Simulation summary

C in Fd-3m, Mg on C's site next to Si on C's site, charge +1, spin 1/2, about Cs symmetry, nucleus: C with 3 C at 1.47 to 1.66 Å and 1 Mg at 1.82 Å, 2.97 Å from the atom with the most spin, mean of 2 alike by r2SCAN on HSE06 geometries (remark: probably depends on the cell's size; in a test radical the isotropic part was over 25% off the all-electron value) → ¹³C Fermi contact term a 6.64 MHz, b(¹³C) (where A∥ = a + 2b) 4.81 MHz
IrO2 in P42/mnm, dissolved Rh, rich limits set by the pure elements or spontaneous vacancies, ignoring other compounds by PBEsol on r2SCAN geometries (remark: not checked against measurements) → activation energy for interstitial diffusion at equilibrium under Ir-rich conditions, referenced to the most stable site 5.55 eV, activation energy for interstitial diffusion at equilibrium under O-rich conditions, referenced to the most stable site 8.21 eV
antiferrodistortive strontium titanium trioxide, Os-for-Ti substitution, charge +3, spin 1/2, about C1 symmetry, nucleus: O with 1 Os at 1.82 Å, 1 Ti at 2.21 Å and 2 Sr at 2.75 to 2.80 Å, 1.82 Å from the atom with the most spin by HSE06 (remark: some of the distortion may be the host's own) → spin-up minus spin-down p occupation in the atom's PAW sphere -0.024 electrons
amorphous In-Ga-Zn oxide (In:Ga:Zn = 3:2:1), In atom (bonded to 4 O; to 5 O without the defect; 2.78 Å from the defect) at interstitial H (charge -1; as a hydroxyl; nearest metals Ga at 2.4 Å, In at 2.5 Å, In at 2.8 Å, In at 3.0 Å and In at 3.6 Å) by r2SCAN (remark: such values missed their lab check, which had only other elements; a learned potential made the glass; it may ionize in a larger cell; metals trap two of the electrons, and in HSE06 such forms are almost never as stable as charge +1) → indium-115 quadrupolar coupling C_Q -322 MHz, η$_{Q}$ 0.76
Pt/Mg(0001) (single adatom) by r2SCAN+rVV10 (remark: this method missed its lab check on metal adatoms; one such structure, met by chance) → adsorption energy from the free atom, once it has entered or rearranged the surface -7.455 eV
Si$_{2}$Cl$_{6}$ on the Ge(100)-(2×1):H surface, one H on every dimer atom, adsorbed as the whole molecule, 0.78 per square nanometre by r2SCAN+rVV10 → energy cost of deforming the surface to its adsorbed geometry 0.02 eV, adsorbate deformation energy 0.09 eV, adsorbate-surface interaction energy relative to the deformed fragments -0.60 eV, nonlocal correlation contribution to the adsorption energy (dispersion) -0.47 eV
gas-phase conversion of SiH$_{2}$Cl$_{2}$ to SiH$_{2}$BrCl via protonolysis by HBr with release of HCl by ωB97X-D3(BJ) → Si-Br bond length in the first product (bond formed by the reaction) 2.20 Å, Mayer's bond order for the new silicon-bromine bond in the first-listed product 1.18, charge on Si in the first product from Hirshfeld population analysis 0.33 e, newly formed H–Cl bond distance in product 2 1.28 Å, Mayer bond order (MBO) of the newly formed H–Cl bond in the second product 0.99
the reaction Ru(dmbd)(CO)3* → Ru(dmbd)(CO)2* + CO* on Ru(10-15) precovered with 5.9 CO per nm², 1.69 nm² cell, dmbd: 2,3-dimethylbutadiene by r2SCAN+rVV10//rev-vdW-DF2 (remark: the same calculation in rev-vdW-DF2 missed its lab check on clean surfaces' barriers; any barrier to entering the layer is left out; no saddle, and the path may rise further) → peak energy of the proposed reaction pathway with respect to the gaseous reactant -4.81 eV